DFT results

| formula | space group | method | formation energy per atom [eV/atom] |
|---|---|---|---|
| Ra2Ba3Br10 | Amm2 | r2SCAN+rVV10 | -2.5 |
| Ti3InC2 MAX phase | - | DFT (r2SCAN) | -0.9 |
| ScIr3B4 | P63/m | DFT (r2SCAN) | -0.6 |
| LiLaTeF2 | R3m | hybrid DFT (HSE06) | -3.0 |
| Zr2Pt3Zn | P4/mmm | DFT (r2SCAN) | -0.9 |
| Gd4ScN5 | R-3m | DFT (r2SCAN) | -1.8 |
| KHgBi | P-6m2 | DFT-LDA | -0.3 |
| Ba3H3O | P-31m | r2SCAN+rVV10 | -1.1 |
| VMoO4F2 | P21/m | r2SCAN+rVV10 | -2.5 |
| Sc3Al2N4 | P-3m1 | DFT (r2SCAN) | -1.7 |
| Na2SiN2 | Ibam | r2SCAN+rVV10 | -0.8 |
| LaNi2Zn2 | I4/mmm | DFT (r2SCAN) | -0.3 |